DFT results

According to r2SCAN with independent particles and HSE06's gap, where absorption reaches 1 per μm, monoclinic Zn6Ge3Se5S7 (Cm) has an absorption onset (α = 1 μm⁻¹) of 3.17 eV.
According to DFT-r2SCAN, hexagonal VNiP (P-62m) has a volumetric mass density of 6.67 g/cm3, a signed distance to the hull of all other phases (positive above) of 19 meV atom⁻¹ and a D(EF) of 0.48 per eV per atom.
At the DFT-r2SCAN level, rhombohedral PbMg2SnO6 (R3) shows an electron effective mass of 0.33 m₀.
At the DD-RSH-CAM with spin-orbit coupling level, tetragonal Cs2CdI2Cl2 (I4/mmm) shows a theoretical Eg of 4.57 eV.
According to DFT-HSE06, orthorhombic LaLuSe3 (Cmcm) has a theoretical minimum direct band gap of 1.65 eV.
At the r2SCAN+rVV10 level, cubic Rb2SeBr6 (Fm-3m) shows a volume of 31.8 Å³/atom.
According to r2SCAN+rVV10, rhombohedral GaGeTe2 (R3m) has a volumetric mass density of 5.67 g/cm3, a signed distance to the hull of all other phases (positive above) of 50 meV atom⁻¹ and a cohesive energy per atom of 3.23 eV/atom.
At the r2SCAN+rVV10 level, monoclinic KAu(SO4)2 (C2/c) shows a volumetric mass density of 4.42 g/cm3, a signed distance to the hull of all other phases (positive above) of -42 meV atom⁻¹ and a cohesive energy per atom of 4.17 eV/atom.
At the DFT-r2SCAN level, tetragonal Pt2ZnGe3 (P-4m2) shows a volumetric mass density of 10.49 g/cm3, a signed distance to the hull of all other phases (positive above) of 10 meV atom⁻¹ and a D(EF) of 0.28 per eV per atom.
According to DFT-PBEsol, HfNbSi (Pnma) has a volume of 17.3 Å³/atom.
At the DFT-HSE06 level, orthorhombic Cs3SbO4 (Pnma) shows a theoretical minimum direct band gap of 4.65 eV.
According to r2SCAN+rVV10, orthorhombic ordered LiI0.5Br0.5 (Pna21) has a heat of formation of -1.54 eV/atom.